## hydroxylated m-ZrO₂(1̄11) at a bridging OH coverage of 4.5 nm⁻², surface Zr atom (bonded to 7 O; 1.6 Å below the adsorbate-free surface's top heavy atom) beside reacted H2S (split into SH (on Zr) and H (on O)), 0.75 nm⁻² coverage
HSE06 ΔSCF on r²SCAN+rVV10 geometries results
remark: its lab check passed, but had no case like this; its calibration, in a metal, may not carry over; other products may be lower; less sure for a transition metal in a compound
Zr 3d5/2 BE (vs. E_vac of the adsorbate-free surface, one-point calibration to experiment): 185.91 eV